Simulation summary

formula & case & functional & remark & ε(+1/0) − E$_{VBM}$, a-Al$_{2}$O$_{3}$ [eV] \\
\hline
an O vacancy near the interface of amorphous Al2O3 on amorphous SiO2 & 1.2 Å into the amorphous Al2O3 from interface 1, at a site bonded to 3 Al & DFT (r2SCAN) & one site in one model; a metastable level in HSE06; the same calculation in HSE06 missed its lab check & 2.63 \\